{"compound": "PtSeTe", "space_group": "P3m1", "system": "S on the Se site, substitution level 1/9", "method": "rev-vdW-DF2", "remark": "doubtful", "D(E) averaged from about 0.4 eV below to about 0.4 eV above E_F [states/eV per atom]": 0.320}
{"compound": "GaIn2Sb2As", "space_group": "Imm2", "system": "(100) facet, 8.8-Å-thick slab", "method": "DFT (PBEsol)", "average distance from each atom to its closest neighbor [Å]": 2.582, "film thickness t from the outermost nuclear positions [Å]": 7.356, "shortest interatomic contact [Å]": 2.448}
{"compound": "rhombohedral Sb2Se3", "system": "two-dimensional (2D) nanosheet, 1 layer thick", "method": "PBE+D3(BJ)", "average distance from each atom to its closest neighbor [Å]": 2.832, "thickness between the outermost atoms [Å]": 6.900, "lattice parameter a [Å]": 4.005}
{"compound": "InF3", "space_group": "R-3c", "method": "HSE06@PBE", "computed largest gap near E_F [eV]": 6.056, "computed energy separation between the highest filled and lowest empty states [eV]": 6.056, "measured": "band gap = 8.2 eV"}
{"compound": "Ga2In3PAs4", "space_group": "R3m", "method": "PET-OMat-S (machine-learned potential)", "elastic stiffness constant C44 [GPa]": 24.95, "Poisson's ratio from the Hill-averaged bulk and shear moduli": 0.270, "calculated Vickers hardness (empirical relation) [GPa]": 4.286, "longitudinal sound velocity v_l (polycrystalline) [km/s]": 4.216, "speed of sound (shear waves, polycrystal) [km/s]": 2.368, "Debye temperature derived from elastic moduli [K]": 262.4}
{"compound": "TaAlN2O", "space_group": "Cc", "system": "(010) facet, 12.2-Å-thick slab", "method": "DFT (r2SCAN)", "E_vac − E_CBM [eV]": 3.5}
{"compound": "spherocobaltite (CoCO3)", "system": "neutral Co vacancy defect, 40 atoms/cell", "method": "vdW-DF-C09", "remark": "doubtful: the moment doesn't fit the electron count, so bands are partly filled on this k-mesh", "net μ_spin per cell [μB]": 3.416, "maximum atom-resolved spin moment [μB]": 2.637}
{"compound": "alpha-AlLiO2", "system": "(11-20) facet, 8.5-Å-thick slab", "method": "DFT (PBEsol)", "E_vac − E_CBM [eV]": 2.4}